Compound, System, Theory, Remark, "E_B(Ge 3d5/2) (adsorbate-free surface E_vac = 0, calibrated to one experimental line) [eV]", Germanium 3d5/2 core-electron binding energy shift (ΔCEBE) from the same level in the substrate [eV]
"Ge(100)-2×1 surface saturated with H–Ge–Ge–OH dimers, all oriented the same way within a row", "surface Ge atom (bonded to H and 3 Ge; 1.6 Å below the adsorbate-free surface's top heavy atom) beside reacted SiH2Cl2 (split into Cl2H2OSi (with OH from the slab, with no bond to the surface) and H (on Ge)), coverage 0.78 per nm²", PBEsol ΔSCF on r2SCAN+rVV10 geometries, "its lab check passed, but had no case like this; a 3p hole stands in for the 3d one; other products may be lower", 33.97, 0.10